At the DFT (r2SCAN) level, Hf₃Cu [P4/mmm] shows a plasma energy ħω_p of 2.97 eV, a root-mean-square Fermi velocity of 3.18 ×10⁵ m/s, a ρ·λ of 19.6 ×10⁻¹⁶ Ω m², a smallest intraband plasma frequency of 2.33 eV, an ωp,max of 3.25 eV and a figure of merit ρλ along the optimal transport axis of 16.2 ×10⁻¹⁶ Ω m². At the DFT (r2SCAN) level, Ca3Ir3Si8 [F-43m] shows a plasma energy ħω_p of 1.45 eV, a root-mean-square Fermi velocity of 2.22 ×10⁵ m/s, a ρ·λ of 55.5 ×10⁻¹⁶ Ω m² and a transport spin polarization Pt of 10 %. At the DFT (r2SCAN) level, SrPdGa [Pnma] shows a plasma energy ħω_p of 3.56 eV, a root-mean-square Fermi velocity of 4.31 ×10⁵ m/s, a ρ·λ of 17.9 ×10⁻¹⁶ Ω m², a smallest intraband plasma frequency of 3.06 eV, an ωp,max of 4.16 eV and a figure of merit ρλ along the optimal transport axis of 14.0 ×10⁻¹⁶ Ω m². At the DFT (r2SCAN) level, ScMgAl4 [F-43m] shows a plasma energy ħω_p of 5.30 eV, a root-mean-square Fermi velocity of 5.74 ×10⁵ m/s and a ρ·λ of 10.7 ×10⁻¹⁶ Ω m².